Simulation summary

formula  system  method  remark  surface stress along the 10.08 Å cell edge (tensile positive) [N/m]  τ<sub>⊥</sub> (surface stress normal to the 10.08 Å cell edge, tension positive) [N/m]  absolute shear surface stress along the 10.08 Å lattice vector [N/m]
substrate-free HfO<sub>2</sub> film 6 cation layers thick, cut parallel to the (110) plane of the tetragonal P42/nmc crystal  indexed on a 3.6 × 3.6 × 5.2 Å cell, 2×1 cell, bare, held to its symmetry  r2SCAN+rVV10  not checked against measurements; keeps its phase only while its symmetry is held  4.39  6.74  0.02